buetschliite (K2CaC2O6), (0001) plane strained biaxially by -1.5%
functional: PBEsol+D3
computed band gap: 4.3 eV

orthorhombic Zr3SiO8 (Immm), constrained to the Sn3SiO8 lattice
functional: HSE06@PBE
computed band gap: 4.5 eV

hexagonal SiGe (P-6m2)
functional: r²SCAN
computed band gap: 0.6 eV
measured: Si0.5Ge0.5 (alloy, amorphous): optical gap = 1.45 eV (film, hydrogenated a-Si,Ge:H, about 50 at.% Ge, glow discharge, Tauc plot)

rhombohedral Sc2In2AlN5 (R3m), (0001) plane strained biaxially by -0.8%
functional: PBE
computed band gap: 0.9 eV